## Ge, Fe interstitial defect (Fe$_{i}$), q = +1, 3 unpaired spins
HSE06 results
remark: rough, as its electronic state depends on the k-points; rough, as an atom is too loosely held to be harmonic
spring constant along the Fe–Ge axis for each of the 2 nearest Ge atoms: 3.2 eV/Å²
radial force constant per pair for the 3rd to 4th shortest Fe–Ge distances: 2.4 eV/Å²
k$_{stretch}$(Fe–Ge) for the 5th nearest Ge: 1.4 eV/Å²
radial spring constant between iron and the 6th to 9th closest germanium atoms: 1.2 eV/Å²
k$_{stretch}$(Fe–Ge) for the 10th nearest Ge: 0.9 eV/Å²